DFT results

According to HSE06, a Zn vacancy with added H near the interface of amorphous Al2O3 on amorphous InGaZn4O7 (depth in a-InGaZn4O7 = 2.4 Å, relative to interface 1) (remark: one site in one model; a metastable level; the glass itself may hold the carrier; this method missed its lab check) has a transition level above valence band of amorphous InGaZn4O7 (0/-1) of 0.89 eV.